{"formula": "CaZn2PI3", "sg": "Pm, monoclinic", "xc": "evGW0@r2SCAN", "theoretical band gap [eV]": 4.04}